Calculated properties

| Crystal | Case | Theory | Remark | Apparent activation energy relative to the gas-phase reactant [eV] |
|---|---|---|---|---|
| the reaction Rh(MeCp)(chd)* → Rh(cyclo[CH2CHCHCHCHCH])(MeCp)* + H* on Rh(111) precovered with 1.3 (MeCp) per nm² | 1.57 nm² cell, chd: 1,3-cyclohexadiene | r2SCAN+rVV10//rev-vdW-DF2 | the same calculation in rev-vdW-DF2 missed its lab check on clean surfaces' barriers; any barrier to entering the layer is left out; the slab's lower magnetic state isn't used | -0.68 |
| the reaction H2O* → OH* + H* on Mo(321) precovered with 1.2 C6H6 per nm² | 1.67 nm² cell | RPBE//rev-vdW-DF2 | any barrier to entering the layer is left out | 0.13 |